compound & case & method & remark & E$_{ads}$ before reaction (negative = bound) [eV] & final-state energy with the by-product desorbed, referenced to the isolated reactants [eV] & reaction energy ΔE at the best site sampled, with reactants and products at infinite separation [eV] & reaction energy ΔE$_{r}$ before product desorption, referenced to the separated reactants [eV] & energy change on desorption of the product molecule (adsorbed → gas) [eV] \\
\hline
α-cristobalite SiO2(101) with 4.9 single silanols per nm² & reaction O-Ta(OEt)4* + H2O → O-Ta(OH)(OEt)3* + EtOH (co-reactant's ligand exchange; following O-H* + Ta(OEt)5 → O-Ta(OEt)4* + EtOH; the grafted Ta is bonded to one O and one OH of the surface), 1.63 nm² cell & HSE06-D3(BJ)//r2SCAN+rVV10 & not checked against measurements & -0.82 & 0.52 & 0.08 & -0.59 & 1.11 \\